DFT results

Sc₈GeAs₅ (I4̄, no. 82) | TM | density of states within about 0.4 eV of the Fermi level 0.859 states/eV per atom
CaCu₂O₃ (Pmmn, no. 59), point defect Ni_{Ca}, on 1 of 8 sublattice sites | DFT (r2SCAN) | largest spin moment on one atom 1.633 μB
Cu₃NiTe₃Se (R3m, no. 160) | DFT (r2SCAN) | transverse speed of sound in a polycrystal 1.358 km/s | elastic Debye temperature 159.4 K
Mo₂CrRuN₄ (P3m1, no. 156), point defect Cr_{Mo} (q = 0) (site 2 of 2), 32 atoms/cell | DFT (r2SCAN) | density of states within about 0.4 eV of the Fermi level 0.637 states/eV per atom
Sc₃Ru₂Cu (P4/mmm, no. 123), (110) face, 9.1 Å thick layer | hybrid DFT (HSE06) (remark: doubtful: it includes the strain energy of another functional's geometry) | surface energy 1.95 J/m²
TiGeO₄ (I4̄m2, no. 119), (100) face, 9.3 Å thick layer | hybrid DFT (HSE06) | ionization energy 8.01 eV
Ti₄TaV₃Si₈ (Pmm2, no. 25), neutral vanadium on the Ti site (site 4 of 4), 32-atom cell, μi = μi(pure element) | rev-vdW-DF2 (remark: doubtful: it includes the strain energy of another functional's geometry) | formation energy 0.49 eV
BiSbSe3 (Pmn21), sheet, 1 layer | HSEsol | electron effective mass 0.15 electron masses
La₃Ag₂Al₇ (R3̄m, no. 166) | PET-OMAD-S (machine-learned potential) | shear modulus (Hill average) 31.96 GPa | Young's modulus (Hill average) 83.13 GPa | elastic constant C11 109.1 GPa | elastic constant C12 58.73 GPa | elastic constant C13 34.39 GPa | elastic constant C33 153.7 GPa
TlCoBiCl6 (P312) | DFT (r2SCAN) (remark: doubtful) | hole mass (harmonic mean over directions) 3.120 m_e
InAl₅ (P4/mmm, no. 123), point defect Vac_{Al} (q = 0) (site 3 of 3), in the indium-rich limit, using a cell of 54 atoms | DFT (r2SCAN) | formation energy 0.31 eV
ZrSn2S6 (P-31m), sheet, 3 layers | HISS+SOC | theoretical smallest direct gap 2.221 eV